{"formula": "CuGd", "sg": "Pm-3m, cubic", "xc": "optPBE-vdW", "net magnetization [Bohr magnetons per atom]": 3.56}
{"formula": "(0 1 0) InLa2Ge surface", "sg": "Amm2, orthorhombic", "case": "d_slab = 9.2 Å", "xc": "DFT-PBEsol", "specific surface energy [J m⁻²]": 1.11}
{"formula": "(1 0 0) ZnPdLaGe2 surface", "sg": "I-4m2, tetragonal", "case": "d_slab = 8.4 Å", "xc": "r2SCAN+SOC", "electronic density of states near the Fermi level (within about 0.2 eV) [states/eV per atom]": 0.443}
{"formula": "(0 0 1) CoY6Br10 surface", "sg": "P-1, triclinic", "case": "d_slab = 8.4 Å", "xc": "optB88-vdW", "remark": "doubtful: it includes the strain energy of another functional's geometry", "specific surface energy [J m⁻²]": 0.23}
{"formula": "(1 0 1) MnK2Cl4Br2 surface", "sg": "I4/mmm, tetragonal", "case": "d_slab = 11.3 Å", "xc": "DFT-PBEsol", "IP [eV]": 6.30}
{"formula": "Rb3Li2I5", "sg": "Immm", "case": "(010) surface, 6.1 Å film", "xc": "r2SCAN+D3(BJ)-ATM", "IP [eV]": 5.70}
{"formula": "(1 0 0) Al2Ga3As2Sb3 surface", "sg": "I-4m2, tetragonal", "case": "d_slab = 6.3 Å", "xc": "DFT-PBEsol", "remark": "doubtful: the cells may differ in a second way, such as a distortion that only some of them made, so their differences needn't come from the stated change", "specific surface energy [J m⁻²]": 0.66}
{"formula": "TaW4N5", "sg": "Cm", "case": "neutral O interstitial, 30-atom cell", "xc": "HISS+SOC", "electronic density of states near the Fermi level (within about 0.4 eV) [states/eV per atom]": 0.279}
{"formula": "Hf5TiC2N4", "sg": "P-3m1", "xc": "PBEsol+DMFT", "largest screened d-shell local moment in the paramagnetic phase [Bohr magnetons]": 0.067, "max. d-shell μ_inst [Bohr magnetons]": 1.450}
{"formula": "Y6C2NTe3", "case": "(010)-cut slab, ~11 Å thick ({11-20} of the parent hexagonal lattice)", "xc": "DFT (r2SCAN)", "calculated band gap [eV]": 0.00}
{"formula": "(11-20) strontium zinc oxide surface", "sg": "R-3m, rhombohedral", "case": "d_slab = 3.8 Å", "xc": "DFT-PBEsol", "IP [eV]": 5.31}
{"formula": "RhLa6Sb2", "sg": "P31m, trigonal", "case": "Sb-site Bi, 1 of 6 replaced", "xc": "DFT (r2SCAN)", "electronic density of states near the Fermi level (within about 0.4 eV) [states/eV per atom]": 1.110}